Computed values

gallium mononitride (GaN), Ca incorporated on the Ga sublattice, charge +1, spin 1, about Cs symmetry, nucleus: Ca with 4 N at 2.19 to 2.26 Å, part of the defect, 2.26 Å from the atom with the most spin
functional: DD-PBE0 on HSE06 geometries
remark: the sign means little, as η is near 1
⁴³Ca nuclear quadrupole coupling constant: -3.07 MHz

α-Al2O3 [R-3c], Ca on Al's site next to Zn on Al's site, charge -1, spin 1/2, about C1 symmetry, nucleus: Ca with 6 O at 2.08 to 2.34 Å, part of the defect, 4.11 Å from the atom with the most spin
functional: r2SCAN on HSE06 geometries
⁴³Ca nuclear quadrupole coupling constant: -4.69 MHz
spin density integrated over the atom's Voronoi cell: 0.014 electrons